Computed values

r2SCAN+rVV10 predicts that ZrCl$_{4}$ over a complete fcc-hollow H adlayer on Co(0001) (1.19 intact molecules per nm²) has a d$_{min}$(Zr_ads···H_surf), nonbonded of 3.54 Å and a largest Δd(Zr-Cl) on adsorption of 0.004 Å.
transition-state theory on RPBE//r2SCAN+rVV10 predicts that the reaction O-Fe(C5H5)* + HCOOH → O-Fe(O2CH)* + CpH (co-reactant's ligand exchange; following O-H* + FeCp2 → O-Fe(C5H5)* + CpH; the grafted Fe is bonded to one O and one OH of the surface) on α-cristobalite SiO$_{2}$(101) surface with a single-silanol density of 4.9 nm⁻² (surface supercell of 1.63 nm²) (remark: r2SCAN+rVV10 missed its lab check on barriers) has a log10(rate/s⁻¹) per free site from the gas at 1 Torr, 100 °C of -0.5, a log10(rate/s⁻¹) per free site from the gas at 1 Torr, 200 °C of -0.2, a log10(rate/s⁻¹) per free site from the gas at 1 Torr, 300 °C of 0.0 and a log10(rate/s⁻¹) per free site from the gas at 1 Torr, 400 °C of 0.1.
r2SCAN+rVV10//rev-vdW-DF2 predicts that the dissociation of adsorbed N$_{2}$O into adsorbed NO and N on Ir(111) at an EtCp precoverage of 1.9 nm⁻² (A = 1.61 nm²) (remark: the same calculation in rev-vdW-DF2 missed its lab check on clean surfaces' barriers) has an activation energy (E$_{a}$) relative to the adsorbed reactant state of 0.72 eV and an apparent activation energy relative to the gas-phase reactant of -0.33 eV.
r2SCAN+rVV10 gives initially bare anatase TiO2(001), after adsorbing 1.6 HCl per nm² (1.28 nm² cell) (remark: a rebuilt layer, which a real surface needn't reach; the starting surface has a lower form) a Q$_{Bader}$ (mean, before modification) of surface O that ends up bonded to 1 added H of -1.10 e, a Q$_{Bader}$ (mean, after modification) of surface O bonded to 1 added H of -1.13 e, an average initial length of the O–Ti back bonds left unbroken by the modification, for surface O atoms that bond to 1 added H of 1.742 Å and a final mean length of surviving O–Ti back bonds at surface O coordinated by 1 added H of 1.748 Å.
r2SCAN+rVV10 predicts that H-terminated Si(110) (one H per top Si atom) with 2.4 H per nm² replaced by I (cell area 1.25 nm²) (remark: from a provisional projection) has an average I–Si ICOHP of added I bonded to 1 Si of -5.14 eV and an ICOBI-derived mean bond order of I–Si bonds formed by added I having 1 Si in the first coordination shell of 0.92.
spin-polarized r2SCAN+rVV10 on geometries relaxed without spin predicts that a shorted capacitor of wurtzite Al0.67Sc0.33N (0001) between Pt(111) electrodes (8 cation planes thick, ordered alloy with zigzag chains of the rarer cation, fcc Pt strained to fit the film, single domain, with In in place of all the outermost cations at its top interface, at the bottom electrode) (remark: the same calculation in r2SCAN+rVV10 missed its lab check; a band edge is near the Fermi level in r2SCAN+rVV10, so carriers may spill into the film; an interface reacted; includes any change in the interface's bonding) has a switching-induced shift of the electron injection barrier (P away from minus toward the electrode) of -0.06 eV.
HSE06-D3(BJ)//r2SCAN+rVV10 with a CCSD(T) cluster correction predicts that the etch step (*N)2(*NH)SiCl + HF(g) + HF(g) → (*N)(*NH)SiClF + *NH + HF(g) (HF breaking the Si-N back bond (to *N), with a second HF as the proton's relay) on β-Si$_{3}$N$_{4}$(0001) at surface densities of 6.0 Cl nm⁻² and 6.0 NH nm⁻² (in-plane cell area of 1.50 nm²) (remark: r2SCAN+rVV10 missed its lab check on barriers; a higher saddle may lie on the way; the saddle covers only a later part of the step; the saddle covers only part of the step) has a reverse activation energy relative to the adsorbed products of 1.63 eV.
r2SCAN on HSE06 geometries gives an yttrium vacancy defect adjacent to substitutional germanium on the yttrium site in cubic O$_{3}$Y$_{2}$ (space group #206) (charge -1, spin 1/2, on the Y site with 6 O at a mean 2.28 Å and the Y site with 6 O at a mean 2.28 Å, about C1 symmetry, nucleus: O with 1 Ge at 1.81 Å and 3 Y at 2.42 to 2.50 Å, 2.89 Å from the atom with the most spin) (remark: this charge is never the stable one) a nuclear quadrupole coupling constant of ¹⁷O of -4.92 MHz and a net unpaired spin inside the atomic Voronoi polyhedron of 0.021 electrons.
harmonic transition-state theory on RPBE//rev-vdW-DF2 predicts that the reaction Al(CH3CH(CH2)CH3)3* → Al(CH3CH(CH2)CH3)2* + CH3CH(CH2)CH3* on Al-terminated RuAl(100) precovered with 1.9 CH3CH(CH2)CH3 per nm² (1.61 nm² cell) (remark: may be too fast, as any rise to the separated fragments isn't counted; the reactant is unbound in this method, so this means little) has a log10 of the forward rate constant in s⁻¹ at 200 °C of 7.1, a log10 of the forward rate constant in s⁻¹ at 300 °C of 8.2 and a log10 of the forward rate constant in s⁻¹ at 400 °C of 9.0.
harmonic transition-state theory on RPBE//rev-vdW-DF2 predicts that the reaction SiH4* + Cl* → SiH3* + HCl* on Si-terminated PtSi(011) (axes b < a < c) precovered with 6.3 Cl per nm² (A = 1.58 nm²) (remark: the surface itself rearranges; only an estimate, as no saddle converged) has a log10 of the reverse rate coefficient in s⁻¹ per surface site at 300 °C, for unit coverages of the reacting species of -1.4.
r2SCAN+rVV10 on rev-vdW-DF2 geometries gives an ordered monolayer of the amine C4H11N (R-NH2 → RNH2*, R = butyl) on adsorbate-free Pd(111) surface (coverage 5.09 molecules nm⁻², 1 per surface cell) (remark: this kind of calculation missed its lab check; r2SCAN+rVV10's magnetism here may be an artefact; such changes were mostly too negative) a work function change upon coating of -3.18 eV.
DFT (r2SCAN) predicts that an O atom (bonded to 1 In and 3 Zn; 2.90 Å from the defect) at an O vacancy holding one H (charge -1; as H on metal; the missing O was bonded to 3 In and 2 Zn; nearest metals In at 1.8 Å, Zn at 2.1 Å, In at 2.3 Å, In at 2.8 Å and Zn at 2.9 Å) in In-Zn-O in the amorphous phase (In:Zn at. ratio 1:2) (remark: not checked against measurements; a learned potential made the glass; it may ionize in a larger cell; metals trap two of the electrons, and in HSE06 such forms are almost never as stable as charge +1; without the cell's charged background, about 0.2 eV higher per unit of positive charge; with the core hole its sign may differ) has an O 1s BE shift (initial state only) vs. mean O BE of the defect-free film of 0.39 eV and an initial-state O 1s core-level binding energy shift relative to the same atom in the defect-free structure of 0.32 eV.
r2SCAN+rVV10 gives wurtzite AlN with 8.33% Mg and 8.33% Zr on the cation sublattice ((0001) layer, 0% biaxial strain, one quasi-random Al$_{40}$Mg$_{4}$Zr$_{4}$N$_{48}$ structure, lowest polarization-inversion path found with no constraint on the path, 48 formula units) a cell volume per cation at the saddle point of 22.08 Å3, a saddle-point c/a ratio of 1.594 and a calculated band gap (at the transition state) of 2.59 eV.
r2SCAN on r2SCAN+rVV10 geometries predicts that a C atom (bonded to 3 H and N; one of 4 alike) of intact adsorbed Zr(NEtMe)4 on bare, distorted (100) surface of cubic TaN (surface coverage 0.65 nm⁻²) (remark: the thin slab distorts; the surface is metastable, as it has a lower form) has a net Bader charge of the carbon atom in the ground state of 0.33 e and a peak-to-peak variation of the initial-state carbon 1s shift among like atoms of 0.47 eV.
hybrid DFT (HSE06) predicts that Ga substituting for As near the interface of Al$_{2}$O$_{3}$ with As-terminated GaAs(001) (3.4 Å into the GaAs from interface 2, the lower As-terminated (001) face of GaAs against Al2O3, at a site bonded to 4 Ga) (remark: one site in one model; not converged with the cell's size; this method missed its lab check) has a position of the vertical 0 → -1 level above the top of the valence band of GaAs of 0.85 eV, a reorganization energy in the final charge state, q = 0 → -1 of 0.34 eV, a position of the vertical -1 → 0 level above the top of the valence band of GaAs of 0.22 eV, a reorganization energy in the final charge state, q = -1 → 0 of 0.29 eV and a ΔQ = (Σ m$_{i}$ ΔR_i²)^½ between charge states 0 and -1 of 3.7 amu^½ Å.
r2SCAN+rVV10 predicts that diamond(100)-(2×1), with one H on each dimer atom, after replacing 11.9 H per nm² by Br (cell area 1.01 nm²) (remark: a rebuilt layer, which a real surface needn't reach; from a provisional projection) has an average ICOHP of the intact C–C back bonds before surface modification, for a lifted surface C that binds 1 added Br of -10.65 eV and a modified-surface mean ICOHP for the intact backbonds to C at a lifted surface C atom that binds 1 of the introduced Br atoms of -15.17 eV.
hybrid DFT (HSE06) predicts that substitutional scandium on the indium site in GaInO$_{4}$Zn (space group #160) (remark: this charge state isn't settled) has a nearest-neighbour distance d$_{NN}$ of Sc (neighbour: O), charge +2 of 2.02 Å and a Sc off-site displacement, q = +2 of 0.39 Å.
ωB97X-D3(BJ) gives gaseous NbF5(NMe3)⁻ (doublet, anion of: pentafluoro(trimethylamine)niobium) a shortest Nb–F bond length (central atom to ligand) of 1.922 Å, a max. central atom-ligand distance d(Nb-F) of 2.002 Å, a Nb–N interatomic distance of 2.421 Å, a min ∠F-Nb-F of 89 degrees, a widest angle at niobium between two Nb–F bonds of 175 degrees and a smallest angle subtended at niobium by its fluorine and nitrogen neighbours of 78 degrees.
LAK on r2SCAN geometries gives an O atom (bonded to 1 In, 1 Ga and 1 Zn; 3.81 Å from the defect) at interstitial H (charge -1; as a hydroxyl; nearest metals In at 2.4 Å, Zn at 2.4 Å, In at 2.5 Å, Ga at 2.6 Å and In at 3.1 Å) in amorphous indium gallium zinc oxide with an atomic ratio of In:Ga:Zn = 3:2:1 (remark: such values missed their lab check; a learned potential made the glass; metals trap two of the electrons, and in HSE06 such forms are almost never as stable as charge +1) a ¹⁷O NMR quadrupolar coupling parameter C_Q of 4.89 MHz.
LC-ωPBE-D3(BJ)/SMD//B3LYP-D4 predicts that the breaking of the Hf-O bond in a cluster model of HfO$_{2}$, Hf(OH)$_{3}$-OHf(OH)$_{3}$, by aqueous H$_{2}$O$_{2}$ along a pathway that preserves the latter's O-O bond (explicit solvation by 3 further H2O, 1 mol dm⁻³ etchant, mechanism in which the metal first coordinates the new ligand) (remark: this method missed its lab check; the metal has fewer neighbors than in many solids, so may react far more easily than its film; the metal may hold too few waters; ωB97M-V's barriers on metals are below measured ones; forms with a further bridge, which can be much lower, were left out) has a log10(k$_{Eyring}$/s⁻¹) per bond at 25 °C with 1 mol/L etchant of 2.7.
HSE06 on r2SCAN+rVV10 geometries predicts that Sc-doped polar orthorhombic HfO$_{2}$ (Pca2₁) with Sc on 6.25% of cation sites and charge-compensating vacancies on 1.56% of O sites (lattice-matched to the polar phase's (001) plane under +2% biaxial strain, own minimum-energy orientation, cation disorder from a single Hf$_{30}$Sc$_{2}$O$_{63}$ SQS) (remark: not checked against measurements) has a calculated band gap (counting any defect levels) of 5.12 eV.
PBEsol ΔSCF on r2SCAN geometries gives tungsten in an interstitial position in monoclinic HfO$_{2}$ (space group #14) (charge +4, atom: O with 1 W at 2.17 Å, 3 Hf at 2.19 to 2.25 Å and 3 O at 2.41 to 2.63 Å, 2.2 Å from the defect) (remark: such values missed their lab check; the ground state's spin is unsure) an O 1s core-level shift relative to the same site in the perfect crystal of 1.19 eV and an O 1s XPS chemical shift vs. the mean of all oxygen sites in the defect-free crystal of 1.43 eV.
HSE06-D3//r2SCAN+rVV10 gives RuCp2 adsorbed on bare GaSb(110) (coverage 0.63 per nm², intact) (remark: the same calculation in r2SCAN+rVV10 missed its lab check) an adsorbate binding energy E$_{b}$ (more negative = stronger binding) of -0.85 eV.
DFT (PBEsol) predicts that atomic sulfur adsorbed on the (0001) surface of Ru (space group #194) (S in an fcc site at the A-type step (close-packed, square microfacet) of unreconstructed (01$\bar{1}$9), steps alternating A/B, terraces 10.5 Å wide on average, 8.1 Å of step per S, coordinated to 1 Ru at the step foot and 2 Ru on the terrace) has a vertical distance above the unrelaxed step edge of -0.39 Å, a lateral offset from the unrelaxed step edge toward the lower terrace of 3.15 Å and a shortest S-Ru interatomic distance of 2.31 Å.